HSE12 run on HfAu5Zn4 (P4/mmm, no. 123) finished: calculated energy band gap = 0.00 eV
DFT-PBEsol run on NbMo2 (I4/mmm, no. 139), (001) facet, 9.5 Å film finished: surface energy = 4.02 J/m2
N12 run on Mn2Pd9Al (P4/mmm, no. 123), neutral v(Pd) (site 3 of 4), 48-atom cell finished: D(E) averaged from about 0.4 eV below to about 0.4 eV above E_F = 0.846 states/eV per atom, degree of spin polarisation around E_F = 4.73 %, net magnetic moment of the simulation cell (spin only) = 34.36 μB, largest atomic spin magnetic moment = 3.735 μB
DFT (r2SCAN) run on Mg2SiO4 (magnesium orthosilicate) (Cmc21, no. 36), Sb(Si), 1 in 6 finished: a-axis length = 2.840 Å, length of lattice vector b = 9.520 Å, lattice parameter c = 9.452 Å, average distance from the dopant site to its 6 nearest neighbors = 2.089 Å, relative variation of the volume per atom = 5.241 %
DFT-PBEsol run on Ag2ZnAlF7 (Imma), Hg substituting for Ag (8-fold site), 1 in 8 (remark: doubtful) finished: substitution energy = 0.49 eV
hybrid DFT (HSE06) run on Ta2WCo9 (P-3m1, no. 164), (0001) facet, 18.6 Å film (remark: doubtful: it includes the strain energy of another functional's geometry) finished: surface energy = 3.05 J/m2
DFT-PBEsol run on TiSiO4 (titanium orthosilicate) (P63mc, no. 186), neutral v(Ti), 36-atom cell, from the pure elements finished: E_f = 17.51 eV
DFT-PBEsol run on InGa5P3Sb3 (P1, no. 1), neutral In(i), 24-atom cell finished: calculated energy of the lowest unoccupied state relative to the highest occupied state = 0.000 eV
DFT-PBEsol run on K2PdS2 (Pbam, no. 55), (100) facet, 6.8 Å film finished: conduction band minimum below the vacuum level = 1.65 eV
PET-OMat-S (machine-learned potential) run on A15 Mo3Al (Pm-3n, no. 223), Cr(Al), 1 in 8 finished: substitution energy = 1.07 eV
DFT-PBEsol run on MnFe8 (I4/mmm, no. 139) finished: single-crystal elastic constant C13 = 181.4 GPa, single-crystal elastic constant C33 = 324.9 GPa, single-crystal elastic constant C44 = 148.1 GPa, largest atomic spin magnetic moment = 2.114 μB, Hill-averaged Poisson ratio = 0.293, aggregate compressional wave velocity V_P = 6.635 km/s
r2SCAN+D3(BJ) run on ordered BiInTe2.5S0.5 (Pm, no. 6) finished: V/N = 31.5 Å^3/atom
hybrid DFT (HSE06) run on Co3Ni5Cu2 (P3m1, no. 156), Fe(Co) (site 3 of 3), 16.7% Fe finished: D(E) averaged from about 0.4 eV below to about 0.4 eV above E_F = 0.414 states/eV per atom, degree of spin polarisation around E_F = -46.53 %, net magnetic moment of the simulation cell (spin only) = 21.36 μB, largest atomic spin magnetic moment = 3.177 μB
DFT-PBEsol run on Y2IrSi (Amm2, no. 38), (010) facet, 8.3 Å film finished: electron work function = 3.52 eV
PBEsol+D3(BJ) run on Cs3BAs2 (C2/c, no. 15) finished: formation energy from the elements = -0.50 eV/atom
DFT (r2SCAN) run on PdAu3Cu3Sn5 (Cm, no. 8), neutral v(Cu) (next to 1 Au, 1 Cu, 1 Pd and 5 Sn), 36-atom cell finished: D(E) averaged from about 0.4 eV below to about 0.4 eV above E_F = 0.377 states/eV per atom